DFT results

At the HSE06 level, In4Ga4SSe7 (P3m1) shows a calculated maximum bandgap in the neighbourhood of the Fermi energy of 1.209 eV and a calculated energy of the lowest unoccupied state relative to the highest occupied state of 1.209 eV. According to HSEsol, a tellurium-on-arsenic substitution in Al3P2As (P3m1) (1 of 4 replaced) has a calculated maximum bandgap in the neighbourhood of the Fermi energy of 1.567 eV and a calculated energy of the lowest unoccupied state relative to the highest occupied state of 0.000 eV.